DFT results

AgH4MoNS4 (I-4, no. 82); rVV10; lowest ω_opt(Γ) (< 0 if imaginary): -179.4 cm⁻¹
B2 TiCo (Pm-3m), +6.75% shear strain between [001] and [110]; r2SCAN+rVV10; density of electronic states g(E) within roughly 0.2 eV on either side of the Fermi level: 0.613 states/eV per atom; ⟨vF⟩: 4.164 10⁵ m/s; spin polarization near the Fermi level: 66.18 %; maximum atom-resolved spin moment: 1.357 Bohr magnetons; total energy per atom referenced to zero strain: 17.44 meV per atom; tangential stress: 6.194 GPa
InAl3Sb4 (I-42m, no. 121); DFT (r2SCAN) (remark: without LO-TO splitting); highest optical phonon frequency at Γ: 327 cm⁻¹
ZrMnPt (P4/nmm, no. 129); AM05 (remark: not the ground state); formation energy per atom: -0.3 eV/atom
InAsS4 (I-4, no. 82); DFT (LDA); computed minimum vertical band gap: 2.079 eV
ZrRhPdAu (Pmmm, no. 47), under uniaxial strain of -0.8% in the [010] direction; DFT (r2SCAN); density of electronic states g(E) within roughly 0.2 eV on either side of the Fermi level: 0.187 states/eV per atom; ⟨vF⟩: 3.804 10⁵ m/s; total energy per atom referenced to zero strain: 0.590 meV per atom; uniaxial stress σ (positive in tension): -1.441 GPa
Al5AsSb4 (R3m, no. 160); PET-MAD-S 1.6 (machine-learned potential); volume: 28 Å^3/atom
Zn2Sn2As3Sb (C2, no. 5), (001) biaxial strain, ε = -2.4%; hybrid DFT (HSE06); computed minimum vertical band gap: 0.545 eV; total energy per atom referenced to zero strain: 10.72 meV per atom; average in-plane stress (σxx + σyy)/2 (tensile > 0): -2.664 GPa